Computed values

cubic MgCdIn₄O₈ (space group F4̄3m) / r2SCAN+rVV10 / mixing energy relative to CdIn₂O₄ and MgIn₂O₄ in the Fd3̄m structure: 9.471 meV/atom